When Ag$_{2}$K$_{3}$O$_{4}$ (C2/m) is calculated with HSE06, the atomic volume is 20.1 A^3/atom.
We ran r2SCAN on MgS$_{2}$Yb (R-3m) and found that its atomic volume is 19.8 A^3/atom.
When Ca$_{3}$Cu$_{4}$Si (Cmcm) is calculated with r2SCAN, the atomic volume is 19.6 A^3/atom.
When Al3CrO6 (R-3) is calculated with PBE, the atomic volume is 9.0 A^3/atom.